Calculated properties

Task: estimate the ωB97M-V//PBE0-D3(BJ) result for the gas-phase reaction Al(CH3CH(CH2)CH3)2(EtCp) → Al(EtCp) + CH3CH(CH3)CH2CH2CH(CH3)CH3 (remark: not checked against measurements).
Answer: reaction enthalpy ΔrH at T = 298 K 34.3 kJ mol⁻¹

Task: estimate the ωB97M(2)//PBE0-D3(BJ) result for the gas-phase reaction Ni(dmap)2 + H2 → NiH(dmap) + Hdmap (dmap: 1-dimethylamino-2-propoxo) (remark: not checked against measurements; far from the other functionals; a ground state's spin is unsure).
Answer: reaction enthalpy ΔHr at T = 298 K 215.9 kJ mol⁻¹

Task: estimate the ωB97M-V//PBE0-D3(BJ) result for the gas-phase reaction Rh(Me-amd)(cod) + H2 → RhH(cod) + HMe-amd (Me-amd: N,N'-dimethylacetamidinato, cod: 1,5-cyclooctadiene) (remark: not checked against measurements).
Answer: reaction enthalpy ΔHr at T = 298 K 132.0 kJ mol⁻¹, reaction free energy at 298 K and 1 bar 110 kJ mol⁻¹, reaction free energy at 500 K and 1 bar 94 kJ mol⁻¹ and reaction free energy at 700 K and 1 bar 78 kJ mol⁻¹

Task: estimate the PW6B95-D3(BJ)//ωB97X-D3(BJ) result for the gas-phase silylation CrO2Cl2 + SiH4 → CrO2(SiH3)Cl + HCl (remark: not checked against measurements; a species has a lower, rearranged form).
Answer: enthalpy change of the reaction at 298 K 37.2 kJ mol⁻¹

Q: What does CCSD(T)//PBE0-D3(BJ) give for the gas-phase reaction SiCl3N(C(CH3)(NCH(CH3)2))(CH(CH3)2) → CH3CH(CH3)NC(CH3)NC(CH3)CH3 + SiHCl3 (remark: not checked against measurements)?
A: The reaction enthalpy ΔrH at T = 298 K is 163.3 kJ mol⁻¹.

Q: What does PBE0-D3(BJ) give for the gas-phase reaction InCp + NH3 → In(NH2) + CpH (remark: not checked against measurements)?
A: The reaction enthalpy ΔHr at T = 298 K is 119.3 kJ mol⁻¹ and the ΔrS(298 K, 1 bar) is 30 J/(mol K).

Q: What does ωB97M-V//PBE0-D3(BJ) give for the gas-phase reaction Al(C2H5)2(CH3) → Al(C2H5)(CH3) + C2H5 (remark: not checked against measurements)?
A: The reaction enthalpy ΔrH at T = 298 K is 329.7 kJ mol⁻¹.

Q: What does PW6B95-D3(BJ)//ωB97X-D3(BJ) give for the gas-phase reaction WF6 + HOSiH2OSiH2OH → W(OSiH2OSiH2OH)F5 + HF (second reactant: a molecular model of a pair of neighbouring silanols; surface modeled: silica) (remark: not checked against measurements)?
A: The enthalpy change of the reaction at 298 K is -26.9 kJ mol⁻¹.